First-principles data

* CdHgS2(10-10) surface (R-3m), 4.7 Å film: HSE06 calculated band gap 0.00 eV